Computed values

formula  space group  case  method  average volume per atom [Å³ per atom]
Cu₂ZnGeS₃Te  P1  at 2 GPa  PET-OMat-S+D3(BJ) (machine-learned potential)  19.6